Within detailed balance with unit sticking on r²SCAN+rVV10//rev-vdW-DF2, Mo(CH2CHCHCH2)3 on the (110) surface of molybdenum (remark: the same calculation in rev-vdW-DF2 missed its lab check on binding energies; some starts fell apart, so it may be short-lived) is found to have a common logarithm of the desorption rate coefficient k_des in s⁻¹ at 200 °C of -58.9, a common logarithm of the desorption rate coefficient k_des in s⁻¹ at 300 °C of -45.4 and a common logarithm of the desorption rate coefficient k_des in s⁻¹ at 400 °C of -35.9.